F_O in a-InGaZnO₄, at an O site originally bonded to Ga at 1.89 Å, Ga at 1.89 Å, In at 2.20 Å
functional: DD-PBE0
remark: a learned potential made the glass; not checked against measurements; one site in one model; one of its charges may have a lower form; includes a lasting rearrangement of the glass
(+1/-1) defect level below the bottom of the conduction band: -0.37 eV

V_O filled by one H in amorphous Sn-Zn-O, Sn:Zn = 2:1, mean over sites
functional: HISS
remark: a learned potential made the glass; not checked against measurements; some of its traps are shallow in r2SCAN, and may ionise in a larger cell; at some sites another trap is over 1 eV lower
(+1/-1) defect level below the bottom of the conduction band: -0.46 eV
trap depth below EC of the (+1/-1) level, after any downhill migration hop in each charge state: -0.65 eV

oxygen vacancy in amorphous Ga–Zn–O (Ga:Zn = 1:5), mean over 7 sites with 1 Ga + 3 Zn around the O site
functional: hybrid DFT (HSE06)
remark: a learned potential made the glass; not checked against measurements; the RPA puts such levels lower in energy
trap depth below EC of the (+2/0) level, after any downhill migration hop in each charge state: 0.17 eV

self-trapped holes (a peroxide at charge +2) in amorphous In-Ga oxide (In:Ga = 1:5), on atoms within a few Å of an O site at the top of the valence band, originally bonded to Ga at 1.77 Å, Ga at 1.78 Å
functional: DFT (r2SCAN)
remark: a learned potential made the glass; not checked against measurements, and a related check on crystals missed; one site in one model
(+2/0) defect level below the bottom of the conduction band: 1.80 eV
(+2/0) defect level above the top of the valence band: 0.19 eV

HZO (Cmmm, #65), boron interstitial defect (Bᵢ)
functional: DD-RSH-CAM
remark: a lower state may be missing; an unsure finite-size correction; a charge may not be stable; the carriers may be the host's own; this method missed its lab check
(-4/-5) defect level below the bottom of the conduction band: 0.60 eV

interstitial H in amorphous In-Si oxide (In:Si = 5:1), 155-atom sample no. 1
functional: HISS
remark: a learned potential made the glass; not checked against measurements
(+1/-1) CTL below the CBM (minimum-energy site for each charge, hydridic H only at -1): -0.49 eV
depth of the thermodynamic transition level ε(+1/-1) below the CBM, using the most stable site for each charge: -0.38 eV

interstitial H in amorphous SnO2, mean over samples
functional: DD-PBE0
remark: a learned potential made the glass; not checked against measurements; some of its traps are shallow in r2SCAN, and may ionise in a larger cell
depth of the thermodynamic transition level ε(+1/-1) below the CBM, using the most stable site for each charge: -0.32 eV

substitutional F at the O site in a-InGaZnO with In:Ga:Zn = 1:1:2, at an O site originally bonded to Zn at 1.97 Å, In at 2.12 Å, In at 2.17 Å, In at 2.30 Å
functional: hybrid DFT (HSE06)
remark: a learned potential made the glass; not checked against measurements; one site in one model; one of its charges may have a lower form; includes a lasting rearrangement of the glass
(+1/-1) defect level below the bottom of the conduction band: -0.15 eV

O interstitial in amorphous In-Zn-O (In:Zn = 2:1), at a site where it rests at charge 0 as a peroxide ion, with O bonded to In at 2.11 Å, In at 2.23 Å, and O bonded to Zn at 1.97 Å, In at 2.20 Å
functional: HSE06 (relaxed in HSE06)
remark: a learned potential made the glass; not checked against measurements, and a related check on crystals missed; one site in one model; includes a lasting rearrangement of the glass
(0/-1) defect level below the bottom of the conduction band: 0.52 eV
(-1/-2) defect level below the bottom of the conduction band: 1.04 eV
(0/-2) defect level above the top of the valence band: 1.25 eV
(0/-1) defect level above the top of the valence band: 1.52 eV
(-1/-2) defect level above the top of the valence band: 0.99 eV

hydrogen interstitial defect in amorphous In-Sn-Zn oxide of metal composition In:Sn:Zn = 4:1:1, 150-atom sample no. 2
functional: DFT (r2SCAN)
remark: a learned potential made the glass; not checked against measurements; the RPA puts such levels lower in energy; the trap may ionise in a larger cell
depth of the thermodynamic transition level ε(+1/-1) below the CBM, using the most stable site for each charge: -1.20 eV

hydrogen interstitial defect in amorphous In-Ga-Mg oxide of metal composition In:Ga:Mg = 1:1:1, mean over sites
functional: DFT (r2SCAN)
remark: a learned potential made the glass; not checked against measurements; the RPA puts such levels lower in energy; some of its traps are shallow in r2SCAN, and may ionise in a larger cell
(+1/-1) defect level below the bottom of the conduction band: -0.44 eV
trap depth below EC of the (+1/-1) level, after any downhill migration hop in each charge state: -0.48 eV

oxygen vacancy in amorphous In–Nb–O (In:Nb = 5:1), mean over sites
functional: DD-PBE0
remark: a learned potential made the glass; not checked against measurements; single trapped electrons weren't searched, and may be lower in hybrids; some of its traps are shallow in r2SCAN, and may ionise in a larger cell; at some sites another trap is over 1 eV lower
(+2/0) defect level below the bottom of the conduction band: 0.02 eV
trap depth below EC of the (+2/0) level, after any downhill migration hop in each charge state: -0.02 eV

interstitial O in amorphous In2O3, at a site where it rests at charge 0 as a peroxide ion, with O bonded to In at 2.12 Å, In at 2.20 Å, and O bonded to In at 2.17 Å, In at 2.21 Å
functional: HISS
remark: a learned potential made the glass; not checked against measurements, and a related check on crystals missed; one site in one model; includes a lasting rearrangement of the glass
(0/-2) defect level below the bottom of the conduction band: 0.91 eV
(0/-2) defect level above the top of the valence band: 2.09 eV

H interstitial in amorphous In-Ge-O (In:Ge = 5:1), 155-atom sample no. 1
functional: DD-PBE0
remark: a learned potential made the glass; not checked against measurements
(+1/-1) CTL below the CBM (minimum-energy site for each charge, hydridic H only at -1): -0.84 eV
depth of the thermodynamic transition level ε(+1/-1) below the CBM, using the most stable site for each charge: -0.42 eV

V_O defect in amorphous In-Ga-Zn oxide, In/Ga/Zn = 2/3/1, 174-atom sample no. 4
functional: HISS
remark: a learned potential made the glass; not checked against measurements
depth of the thermodynamic transition level ε(+2/0) below the CBM, using the most stable site for each charge: 0.13 eV

oxygen vacancy in amorphous In–Zn–O (In:Zn = 1:2), mean over sites
functional: HSE06 (relaxed in HSE06)
remark: a learned potential made the glass; not checked against measurements; the RPA puts such levels lower in energy; leaves out sites that trap nothing, so probably too deep for the whole film; some of its traps are shallow in r2SCAN, and may ionise in a larger cell
(+2/0) defect level below the bottom of the conduction band: -0.28 eV

oxygen vacancy in amorphous In–Hf–O (In:Hf = 5:1), mean over 6 sites with 3 In + 1 Hf around the O site
functional: hybrid DFT (HSE06)
remark: a learned potential made the glass; not checked against measurements; the RPA puts such levels lower in energy; leaves out sites that trap nothing; some of its traps are shallow in r2SCAN, and may ionise in a larger cell
(+2/0) defect level below the bottom of the conduction band: -0.57 eV
trap depth below EC of the (+2/0) level, after any downhill migration hop in each charge state: -0.80 eV

H interstitial in amorphous In-Mg-O (In:Mg = 5:1), 145-atom sample no. 5
functional: HSE06 (relaxed in HSE06)
remark: a learned potential made the glass; not checked against measurements; the RPA puts such levels lower in energy
(+1/-1) CTL below the CBM (minimum-energy site for each charge, hydridic H only at -1): -1.23 eV
depth of the thermodynamic transition level ε(+1/-1) below the CBM, using the most stable site for each charge: -1.02 eV

interstitial H in amorphous Sn-Zn oxide (Sn:Zn = 1:2), 154-atom sample no. 1
functional: HSE06 (relaxed in HSE06)
remark: a learned potential made the glass; not checked against measurements; the RPA puts such levels lower in energy
(+1/-1) CTL below the CBM (minimum-energy site for each charge, hydridic H only at -1): -0.74 eV
depth of the thermodynamic transition level ε(+1/-1) below the CBM, using the most stable site for each charge: -0.42 eV

substitutional Cl at the O site in a-InGaZnO with In:Ga:Zn = 5:1:6, at an O site originally bonded to Ga at 1.87 Å, Zn at 2.02 Å, Zn at 2.10 Å, Zn at 2.14 Å
functional: hybrid DFT (HSE06)
remark: a learned potential made the glass; not checked against measurements; one site in one model; one of its charges may have a lower form; may include the glass's own relaxation; includes a lasting rearrangement of the glass
(+1/-1) defect level below the bottom of the conduction band: -1.07 eV

V_N–Mg_B pair in isolated 1L h-BN
functional: dielectric-dependent range-separated hybrid r²SCAN
remark: the conduction band edge is a weakly bound state; such values missed their lab check
(+1/0) defect level below the bottom of the conduction band: 6.71 eV
(0/-1) defect level below the bottom of the conduction band: 2.00 eV

2H-MoS2 (P63/mmc), Na on Mo's site
functional: hybrid DFT (HSE06)
remark: a lower state may be missing
(-1/-2) defect level below the bottom of the conduction band: 0.47 eV

substitutional F at the O site in a-InGaZnO with In:Ga:Zn = 1:3:2, at an O site originally bonded to Ga at 1.89 Å, Zn at 1.99 Å, Zn at 1.99 Å, Zn at 2.00 Å
functional: HISS
remark: a learned potential made the glass; not checked against measurements; one site in one model; one of its charges may have a lower form; the ion has left its site, so it's more like an interstitial near a neutral vacancy; includes a lasting rearrangement of the glass
(+1/-1) defect level below the bottom of the conduction band: -0.45 eV

one N atom replacing one O atom in amorphous Ga-Zn oxide (Ga:Zn atomic ratio 2:1), at an O site originally bonded to Ga at 1.94 Å, Zn at 1.97 Å, Zn at 1.98 Å, Ga at 2.13 Å
functional: HSE06 (relaxed in HSE06)
remark: a learned potential made the glass; not checked against measurements, and a related check on crystals missed; the RPA puts such levels lower in energy; one site in one model; includes a lasting rearrangement of the glass
(+1/-1) defect level below the bottom of the conduction band: 1.68 eV